When Al₃Ru₂Ni in #65 is calculated with r2SCAN meta-GGA, the real permittivity ε′ at 633 nm is -1.1 and the imaginary part of the dielectric constant at a wavelength of 633 nm is 14.

We ran r2SCAN meta-GGA on Zn₄Pd₄Sc₃ in #71 and found that its real permittivity ε′ at 633 nm is -11 and its imaginary part of the dielectric constant at a wavelength of 633 nm is 16.

When Yb2Co12P7 in P-6 is calculated with r2SCAN meta-GGA, the real permittivity ε′ at 633 nm is 4.0 and the imaginary part of the dielectric constant at a wavelength of 633 nm is 22.

We ran r2SCAN+rVV10 on FeBaC in #129 and found that its real permittivity ε′ at 633 nm is 0.68 and its imaginary part of the dielectric constant at a wavelength of 633 nm is 14.

We ran r2SCAN meta-GGA on In₂ZnRh₄Sc in #123 and found that its real permittivity ε′ at 633 nm is 3.3 and its imaginary part of the dielectric constant at a wavelength of 633 nm is 23.

When MoNb₃ in #225 is calculated with r2SCAN meta-GGA, the real permittivity ε′ at 633 nm is -2.7 and the imaginary part of the dielectric constant at a wavelength of 633 nm is 22.

When IrYbGe in #62 is calculated with r2SCAN meta-GGA, the real permittivity ε′ at 633 nm is 1.8 and the imaginary part of the dielectric constant at a wavelength of 633 nm is 15.

When RhNb₂S₆ in #12 is calculated with r2SCAN+rVV10, the real permittivity ε′ at 633 nm is 11 and the imaginary part of the dielectric constant at a wavelength of 633 nm is 8.1.

When Cu₃NiSr in #63 is calculated with r2SCAN meta-GGA, the real permittivity ε′ at 633 nm is -7.0 and the imaginary part of the dielectric constant at a wavelength of 633 nm is 15.

When FeTi₆S₂ in #189 is calculated with r2SCAN meta-GGA, the real permittivity ε′ at 633 nm is -1.5 and the imaginary part of the dielectric constant at a wavelength of 633 nm is 27.

When Rh₃Ni₃V₂ in #47 is calculated with r2SCAN meta-GGA, the real permittivity ε′ at 633 nm is -9.0 and the imaginary part of the dielectric constant at a wavelength of 633 nm is 50.

We ran r2SCAN meta-GGA on Ag₂Ir₄B₃ in #38 and found that its real permittivity ε′ at 633 nm is 1.5 and its imaginary part of the dielectric constant at a wavelength of 633 nm is 15.

When AlAg₃Y₄ in #123 is calculated with r2SCAN meta-GGA, the real permittivity ε′ at 633 nm is -3.7 and the imaginary part of the dielectric constant at a wavelength of 633 nm is 14.

We ran r2SCAN meta-GGA on Al₄AuCu₃La₂ in #115 and found that its real permittivity ε′ at 633 nm is -2.0 and its imaginary part of the dielectric constant at a wavelength of 633 nm is 13.

We ran r2SCAN meta-GGA on pyrite-type PdAs₂ and found that its real permittivity ε′ at 633 nm is 12 and its imaginary part of the dielectric constant at a wavelength of 633 nm is 34.

We ran r2SCAN meta-GGA on FePt3 in Cmmm and found that its real permittivity ε′ at 633 nm is -15 and its imaginary part of the dielectric constant at a wavelength of 633 nm is 26.